Calculated properties

With r2SCAN-D4//ωB97X-D3(BJ), we obtain for the gas-phase silylation Pt(CH3)2(cod) + SiH4 → Pt(SiH3)(CH3)(cod) + CH4 (cod: 1,5-cyclooctadiene) (remark: not checked against measurements) a H(products) − H(reactants) at 298 K of -93.9 kJ/mol.